[SOGGA11] CdHg2ZnTe4 (space group P-42m), Ag substituting for Zn, 1 in 4: energy of substitution = 1.16 eV
[LDA] β-HgS (space group F-43m), Si-on-Hg substitution, site fraction 1/27 (remark: doubtful: it includes the strain energy of another functional's geometry): energy of substitution = 0.03 eV
[HSE] tetragonal AgInGeS4 (space group I-4), Se-on-S substitution, site fraction 1/20: energy of substitution = 0.10 eV
[LDA] trigonal W3Se2Te4 (space group P3m1), N-on-Se substitution (site 2 of 2), site fraction 1/8 (remark: doubtful: it includes the strain energy of another functional's geometry): energy of substitution = 0.58 eV
[HSE] NiCl2 (space group P63mc), S substituting for Cl (site 2 of 2), 1 in 16 (remark: doubtful: it includes the strain energy of another functional's geometry): energy of substitution = 2.72 eV
[GGA-PBEsol] AgC2N2H4S (space group P-1), P substituting for N (2-fold site), 1 in 12 (remark: doubtful: the cell isn't fully relaxed): energy of substitution = 1.45 eV
[HSE] rhombohedral Ga2Al4As5Sb (space group R3), B-on-Ga substitution (next to 4 As), site fraction 1/8 (remark: doubtful: it includes the strain energy of another functional's geometry): energy of substitution = 2.01 eV
[r²SCAN+SOC] orthorhombic Ca2Ir3RhP4 (space group C222), S-on-P substitution (site 1 of 3), site fraction 1/12 (remark: doubtful: it includes the strain energy of another functional's geometry): energy of substitution = 0.76 eV